- an intermediate of the gas-phase silylation Ta(N(CH3)2)5 + SiH2Cl2 → Ta(N(CH3)2)4(SiHCl2) + HN(CH3)2, singlet, whose only reacting bonds are the old Ta-N and the new H-N: ωB97X-D3(BJ) entropy relative to the separated reactants at 298 K and 1 bar -193.0 J/(mol K), length of the additional Ta-Cl bond between the two reactants 2.69 Å, Mayer bond order (MBO) of the additional Ta–Cl bond linking the reactants 0.56, Σq_Hirshfeld (atoms of reactant 1) 0.32 e
- thermal ALD of Co on Co(0001) using Co(CH₂CHCH₂)(CO)₃ and CH₃OH, doses: 10 Pa for 2 s then 100 Pa for 10 s, with 5 s purges: a mean-field microkinetic model on optB88-vdW//rev-vdW-DF2 (worse than guessing on published processes) (remark: this model missed its lab check; the model has no sink for the precursor's carbon, so any that stays limits growth; saturation is unsure, as dense layers rebuild the surface; no growth of Co, with solid C favoured; that may be false, as this functional puts deposition too far uphill) net growth per cycle of cobalt at a deposition temperature of 100 °C 0.00 atoms/nm², net growth per cycle of cobalt at a deposition temperature of 200 °C 0.00 atoms/nm², net growth per cycle of cobalt at a deposition temperature of 300 °C 0.00 atoms/nm², net growth per cycle of cobalt at a deposition temperature of 400 °C 0.00 atoms/nm²
- slab model of the tetragonal HfO₂ (112) surface (P42/nmc, free-standing, 8 cation layers), Miller indices refer to a 3.6 × 3.6 × 5.2 Å cell, 3 O per 36 Å² cell on each surface replaced by 2 F each: r²SCAN+rVV10 (remark: not checked against measurements; it may have no barrier to the lower form; only metastable) mean nearest-neighbor cation–anion distance in cation layer 1 from the face with higher E_vac 2.051 Å, mean nearest-neighbor cation–anion distance in cation layer 2 from the face with higher E_vac 2.126 Å, mean nearest-neighbor cation–anion distance in cation layer 3 from the face with higher E_vac 2.155 Å, mean nearest-neighbor cation–anion distance in cation layer 4 from the face with higher E_vac 2.129 Å, mean nearest-neighbor cation–anion distance in cation layer 5 from the face with higher E_vac 2.143 Å, mean nearest-neighbor cation–anion distance in cation layer 6 from the face with higher E_vac 2.160 Å
- one Ti adatom on graphene stretched biaxially by 3%: transition-state theory on PBEsol with r²SCAN+rVV10's prefactor (remark: the same calculation in r2SCAN+rVV10 missed its lab check on barriers; a closer site of lower spin may have been missed) surface-diffusion hop rate per path, lowest-barrier direction, 25 °C 1.2 s⁻¹, surface-diffusion hop rate per path, lowest-barrier direction, 100 °C 600 s⁻¹, surface-diffusion hop rate per path, lowest-barrier direction, 250 °C 730000 s⁻¹, surface-diffusion hop rate per path, lowest-barrier direction, 400 °C 3.7e+07 s⁻¹
- ferroelectric LiNbO3 [R3c], interstitial Ag: r²SCAN with HSE06 band edges (remark: a further charge may be stable; a lower state may be missing; the guest may have taken a host atom's site) q_max (stable charge states) 5 e
- titanium diffusion in the Cu lattice: r2SCAN (remark: this method missed its lab check) migration energy of the Ti–vacancy pair on Cu sites 0.74 eV
- the reaction SiH3CH3* → SiH2CH3* + H* on Si-terminated TaSi2(10-12) precovered with 7.9 Br per nm², 1.53 nm² cell: rev-vdW-DF2 (remark: this method missed its lab check on clean surfaces' barriers; the surface itself rearranges; the layer rearranges into a higher form than its reference, and a lower one may exist; the layer has a lower arrangement that the search missed; may include a further rebuilding of the surface; only an estimate, as no saddle converged) reverse reaction barrier with respect to separately adsorbed products 0.95 eV
- intermediate of the gas-phase ligand exchange Rh(EtCp)(cod) + AlH3 → RhH(cod) + AlH2(EtCp), singlet, with both the old and the new bonds; cod: 1,5-cyclooctadiene: r²SCAN-D4//ωB97X-D3(BJ) (remark: not checked against measurements) relative enthalpy at 298 K (vs. separated reactants) -70.2 kJ mol⁻¹
- ligand-exchange pathway from Pt(CH₂CHCH₂)₂ + SiCl(CH₃)₃ to Pt(CH₂CHCH₂)Cl + Si(CH₂CHCH₂)(CH₃)₃ in the gas phase: PBE0-D3(BJ)//ωB97X-D3(BJ) (remark: not checked against measurements) ΔrH(298 K) 88.6 kJ mol⁻¹
- the reaction CCHCHCHCCHCHC* → CHCHCCHCHC* + CHC* on Pt(111): harmonic transition-state theory on optB88-vdW//rev-vdW-DF2 (remark: the same calculation in rev-vdW-DF2 missed its lab check on barriers) log10 k_fwd (s⁻¹) at 200 °C 1.4, log10 k_fwd (s⁻¹) at 300 °C 3.6, log10 k_fwd (s⁻¹) at 400 °C 5.1, log₁₀(k_−1/s⁻¹), reverse step, per site with θ = 1 for each reacting adsorbate, T = 300 °C 7.7
- MoC [P-6m2], interstitial V: r2SCAN Bader charge on V 0.70 e, magnetic moment on the V atom 0 μ_B, V_rel 14.3 Å^3, closest V-C contact 2.17 Å, closest V-Mo contact 2.25 Å
- bare CoSi2(111), ending in a Si-Co-Si trilayer, ordered monolayer of the thiol C18H38S (R-SH → RS* + ½ H2, R = octadecyl), grafting density 4.1 molecules/nm², 2 per simulation cell: rev-vdW-DF2 (remark: this kind of calculation missed its lab check; such changes were mostly too negative) work function change upon coating -1.83 eV
- Al₈SbAs₇ [F4̄3m, #216], Taᵢ defect, ordered phase of the alloy: HSE06 Ta–Al nearest-neighbour bond length for charge +2 2.70 Å, Ta–Al nearest-neighbour bond length for charge +1 2.63 Å, Ta–Al nearest-neighbour bond length for charge 0 2.57 Å
- the gas-phase oxidative addition Ir(CH2CHCH2)(CO)2 + SiH2Cl2 → Ir(CH2CHCH2)(SiH2Cl)Cl(CO)2: r²SCAN-D4//ωB97X-D3(BJ) (remark: the same calculation in ωB97M-V missed its lab check on transition metals' reaction enthalpies; the path may end in a higher isomer of the product) ΔrH(298 K) -31.9 kJ mol⁻¹
- bare monoclinic WO3(001), ordered monolayer of the carboxylic acid C12H22O2 (R-COOH → RCOO* + H*, R = undec-10-enyl, H* on a surface anion): optB88-vdW on rev-vdW-DF2 geometries (remark: this kind of calculation missed its lab check; at one density or more, protons moved, so the layer isn't quite the equation's product) packing density with the lower energy per molecule (1.84 vs. 3.69) 3.69 molecules/nm²
- gallium monophosphide (GaP), Gaᵢ defect, total magnetic moment 0 μB for q = +3 and 1 μB for q = +2: HSE06 (remark: such values missed their lab check) lattice relaxation energy in charge state +3, starting from the relaxed structure of charge state +2 0.14 eV, Huang-Rhys parameter for charge state +3, from the relaxed geometry of charge state +2 4.4, ħΩ (charge +3, +3/+2 configuration coordinate) 30 meV, lattice relaxation energy in charge state +2, starting from the relaxed structure of charge state +3 0.14 eV, Huang-Rhys parameter for charge state +2, from the relaxed geometry of charge state +3 4.1, ħΩ (charge +2, +3/+2 configuration coordinate) 31 meV